[r2SCAN meta-GGA] orthorhombic Al3Au2Ba in Cmcm, #63: density of states at the Fermi level = 0.21 per eV per atom
[r2SCAN meta-GGA] Rb2USb3O12 in R-3m: density of states at the Fermi level = 0.36 per eV per atom
[r²SCAN+rVV10] monoclinic PdS4Se2V2 in C2/m, #12: density of states at the Fermi level = 0.20 per eV per atom
[r2SCAN meta-GGA] monoclinic Ca2Pt2Sr3 in C2/m, #12: density of states at the Fermi level = 0.32 per eV per atom